DFT results

Formula  Symmetry  System  measured  Functional  Theoretical least direct gap [eV]
hexagonal InGaO₃  P6₃/mmc  with r2SCAN cell and atomic positions  InGaO3 (β-Ga2O3 type, C2/m): band gap 3.3 eV (approximate)  G₀W₀@r2SCAN, plus r2SCAN's shift by spin-orbit coupling  3.94